DFT results

Crystal; Symmetry; System; Method; Result; expt.
ZrO4Se; Pnma; -; HSE; calculated least direct gap 5.82 eV; -
VTiO3; R3c; -; r²SCAN+U; "calculated height of the onset of absorption above the band gap 0.33 eV; birefringence at 589 nm 0.230; refractive index at 589 nm 1.73"; -
VIn3O4; P63; -; r²SCAN+U; "shear modulus 11 GPa; Young's modulus 25 GPa"; -
wurtzite AlSb; -; temperature: 300; Boltzmann equation in the hybrid HSE06; "mean lattice thermal conductivity at 300 K by the Boltzmann equation in HSE06 48.86 W/(m K); lattice thermal conductivity in its worst direction at 300 K by the Boltzmann equation in HSE06 47.25 W/(m K); ratio of the best direction's lattice thermal conductivity to the worst's at 300 K by the Boltzmann equation in HSE06 1.05; mean width of the phonons, as a share of their frequency, at 300 K by the Boltzmann equation in HSE06 0.18 %; share of the lattice thermal conductivity that is tunnelling between modes at 300 K by the Boltzmann equation in HSE06 0.03 %"; AlSb (cubic, F-43m): thermal conductivity 0.57 W/(cm K), or 57 W/(m K) (300 K)